Calculated properties

At the HSEsol level, Ag2HgSnTe4 (I-4) shows a net magnetic moment μ of 0.00 μB per atom.
At the DFT (r2SCAN) level, Ho2Fe17C3 (R-3m, No. 166) (remark: 4f moments left out) shows a net magnetic moment μ of 1.90 μB per atom.
At the r2SCAN+rVV10 level, Bi4Se3S3 (Pmc21) shows a net magnetic moment μ of 0.00 μB per atom.
At the DFT (r2SCAN) level, CaLaMgSbO6 (Pc) shows a net magnetic moment μ of 0.00 μB per atom.
According to DFT (r2SCAN), SrCeO3 (R3c, No. 161) has a net magnetic moment μ of 0.00 μB per atom.
At the DFT (r2SCAN) level, Heusler Ru2MnGa (Fm-3m, No. 225) shows a net magnetic moment μ of 0.00 μB per atom.
At the r2SCAN+rVV10 level, Sc3SbO (Pm-3m, No. 221) shows a net magnetic moment μ of 0.00 μB per atom.
According to DFT (r2SCAN), MgNiGe2O6 (C2/c) (remark: the magnetic order is undecided) has a net magnetic moment μ of 0.20 μB per atom.